Compound; Space group; System; Method; Result
CrB-type calcium monosilicide; Cmcm; -3% strain applied along the [100] axis; HSE06 hybrid DFT; "electronic density of states near the Fermi level (within about 0.2 eV) 0.329 states/eV per atom; avg. Fermi velocity vF 4.755 10⁵ m/s; ΔE vs. the undeformed cell 6.229 meV per atom; uniaxial normal stress (compression negative) -2.789 GPa"
Pt₂AuZn; Pmm2; -; HSE12; "electronic density of states near the Fermi level (within about 0.2 eV) 0.267 states/eV per atom; avg. Fermi velocity vF 9.900 10⁵ m/s"
TaMo₅; Cmmm; -; GGA-PBEsol; electronic density of states near the Fermi level (within about 0.2 eV) 0.509 states/eV per atom
TiMoS₃Se; P3m1; +1.5% strain applied along the [112̄0] axis; rVV10; "electronic density of states near the Fermi level (within about 0.2 eV) 0.435 states/eV per atom; ΔE vs. the undeformed cell 1.938 meV per atom; uniaxial normal stress (compression negative) 2.037 GPa"
gold (Au); -; ε_biax = -1.5% in the (111) plane; HSE06 hybrid DFT; "electronic density of states near the Fermi level (within about 0.2 eV) 0.232 states/eV per atom; avg. Fermi velocity vF 16.41 10⁵ m/s; mean in-plane normal stress in the tension-positive convention -2.779 GPa"
AuAsTe₄; C2/m; -; r2SCAN meta-GGA; electronic density of states near the Fermi level (within about 0.2 eV) 0.484 states/eV per atom
HfFeIrZn; F-43m; on the lattice of TiFeIrZn; PBEsol+SOC; "electronic density of states near the Fermi level (within about 0.2 eV) 1.075 states/eV per atom; maximum local spin moment 0.744 Bohr magnetons; max. abs. orbital moment on a single atom 0.053 Bohr magnetons"
CoSn2; I4/mcm; -1.5% uniaxial strain along [110]; GGA-PBEsol; "electronic density of states near the Fermi level (within about 0.2 eV) 0.490 states/eV per atom; ΔE vs. the undeformed cell 2.532 meV per atom; uniaxial normal stress (compression negative) -2.960 GPa"
Ta₂Pd; I4/mcm; -; r2SCAN+rVV10; "electronic density of states near the Fermi level (within about 0.2 eV) 0.860 states/eV per atom; ΔE (vs. P4/nmm phase) 172.7 meV per atom"
NbCuNi₆; Cmmm; under biaxial strain of -3% in the (001) plane, other dimensions fixed; HSE12; "electronic density of states near the Fermi level (within about 0.2 eV) 0.259 states/eV per atom; ΔE vs. the undeformed cell 33.08 meV per atom; mean in-plane normal stress in the tension-positive convention -16.70 GPa"
NbTi₂; Fd3̄m; in the unit cell of NbV₂; DFT-LDA; electronic density of states near the Fermi level (within about 0.2 eV) 1.465 states/eV per atom
nickel monoboride (NiB); I4₁/amd; -; GGA-PBEsol; "electronic density of states near the Fermi level (within about 0.2 eV) 0.575 states/eV per atom; polycrystalline shear modulus in the Voigt-Reuss-Hill approximation 114.5 GPa; VRH-averaged elastic modulus E 302.4 GPa; ΔE (vs. Cmcm phase) 14.71 meV per atom; νH 0.321; vL (polycrystal) 7.689 km/s"